First-principles data

With r²SCAN, we obtain for CrCoAl in No. 107 an elastic constant C13 of 172.1 GPa, an elastic constant C33 of 259.5 GPa, an elastic constant C44 of 188.0 GPa, a Poisson's ratio (Voigt–Reuss–Hill average) of 0.261, a longitudinal sound velocity vl (polycrystalline) of 7.497 km s⁻¹ and a transverse sound velocity vt of the polycrystalline aggregate of 4.265 km s⁻¹.
With HSE12s, we obtain for PbMnWO6 in P312 (spins up-up-down-down) a largest local magnetic moment (spin contribution) of 3.104 μ_B.